monoclinic CaMg₄O₅ (C2/m, #12) by r²SCAN => enthalpy of formation -2.95 eV per atom
trigonal AlTi₆O₃ (P3̄m1, #164) by r²SCAN => enthalpy of formation -1.78 eV per atom
monoclinic Ba₅SrMg₂Si₄O₁₆ (P2/c, #13) by PBE0 => enthalpy of formation -3.06 eV per atom
trigonal ZrV₂O₄ (P3₁21, #152) by r²SCAN => enthalpy of formation -2.76 eV per atom
orthorhombic Mn₃Pd₂ (Pmmm, #47) by r²SCAN+rVV10 => enthalpy of formation -0.40 eV per atom
TlBi7Sc8(BO3)16 (R-3) by r²SCANh => enthalpy of formation -2.62 eV per atom
trigonal Co₂AgTe (P3̄m1, #164) by r²SCAN => enthalpy of formation 0.23 eV per atom
Al4Ge3O12 (C2/m) by r²SCAN => enthalpy of formation -2.59 eV per atom
orthorhombic trichromium dicarbide (Pnma, #62) by r²SCAN => enthalpy of formation 0.00 eV per atom; vs observed: formation enthalpy -87.8 kJ/mol, or -0.182 eV/atom (orthorhombic, 298 K)
orthorhombic titanium(IV) oxide (Cmcm, #63) by r²SCAN => enthalpy of formation -3.32 eV per atom; vs observed: TiO2 (phase not stated): formation enthalpy -939.7 kJ/mol (298.15 K)
orthorhombic SrBe₂As₂ (Pnma, #62) by r²SCAN => enthalpy of formation -0.73 eV per atom
trigonal Hf₂B₃Bi (P3̄m1, #164) by r²SCAN => enthalpy of formation -0.81 eV per atom